Simulation summary

With PBEsol, we obtain for strontium carbide-II (C2/c) an elastic Debye temperature θD of 260.8 K.